{"compound": "ordered Ba0.5Sr0.5Te", "space_group": "R-3m, no. 166", "system": "ε_[11-20] = +1.5%, uniaxial", "method": "hybrid DFT (HSE06)", "softest optical mode frequency at q = 0 (negative if unstable) [cm-1]": 75.83}
{"compound": "TaGaOCl4", "space_group": "C2, no. 5", "method": "DD-PBE0", "theoretical E_g^dir [eV]": 3.740}
{"compound": "Y2GaSb4", "space_group": "P-4m2, no. 115", "method": "optB88-vdW", "volume [Å3/atom]": 28.3}
{"compound": "CdHg5Te6", "space_group": "P3m1, no. 156", "method": "DFT (r2SCAN)", "softest optical mode frequency at q = 0 (negative if unstable) [cm-1]": 14.62}
{"compound": "In4GaP5", "space_group": "I-4", "system": "-1.5% uniaxial strain along [100]", "method": "hybrid DFT (HSE06)", "theoretical E_g^dir [eV]": 1.547, "energy relative to the unstrained structure [meV atom⁻¹]": 1.351, "longitudinal stress in uniaxial tension (+) or compression (−) [GPa]": -1.159, "experimental value": "unstrained Ga0.2In0.8P (alloy, F-43m): band gap = 1.54 eV (single crystal, 300 K, direct, absorption)"}
{"compound": "ordered Sc0.5Al0.5N", "space_group": "Pmmn, no. 59", "system": "ε_[100] = +3%, uniaxial", "method": "DD-RSH-CAM", "theoretical E_g^dir [eV]": 2.387}
{"compound": "LiClF2", "space_group": "P63/mmc", "method": "DFT (PBEsol)", "softest optical mode frequency at q = 0 (negative if unstable) [cm-1]": -46.86, "average high-frequency dielectric constant": 2.690, "directionally averaged long-wavelength refractive index": 1.640}
{"compound": "AgPd5Al4", "space_group": "P4/mmm, no. 123", "method": "DFT (r2SCAN)", "electron-phonon resistivity at 300 K [μΩ·cm]": 7.7}